First-principles data

LaAu (space group No. 221), (110) face, 21.0 Å thick layer | DFT (PBE) | electron work function: 2.1 eV
ThPd2H2 (space group No. 191), (11-20) face, 6.9 Å thick layer | r2SCAN meta-GGA | electron work function: 3.7 eV
LiMg2 (space group No. 164), (10-10) face, 5.5 Å thick layer | DFT (PBE) | electron work function: 3.0 eV
IrIn2 (space group No. 70), (010) face, 5.0 Å thick layer | DFT (PBE) | electron work function: 4.3 eV